{"compound": "ordered Ga0.25Al0.75P", "space_group": "P-43m, #215", "method": "DD-RSH-CAM with spin-orbit coupling", "theoretical excess of the least direct gap over the band gap by DD-RSH-CAM [eV]": 0.00}
{"compound": "LuBO3", "space_group": "P6_3/m, #176", "method": "DD-RSH-CAM with spin-orbit coupling", "theoretical excess of the least direct gap over the band gap by DD-RSH-CAM [eV]": 0.01}
{"compound": "LuScO3", "space_group": "R3c", "method": "DD-RSH-CAM with spin-orbit coupling", "theoretical excess of the least direct gap over the band gap by DD-RSH-CAM [eV]": 0.00}